DFT results

A surface Hf atom (bonded to 6 O, and to N of the adsorbate; 1.1 Å below the adsorbate-free surface's top heavy atom) beside intact adsorbed HNMe2 on hydroxylated monoclinic HfO2 (001) facet with 7.6 μ-OH groups per nm² (θ = 0.95 nm⁻²) was studied in r2SCAN on r2SCAN+rVV10 geometries, where its ground-state Bader charge of Hf equals 2.63 e and its q_Bader(Hf) with the core hole (hole charge included) equals 2.76 e.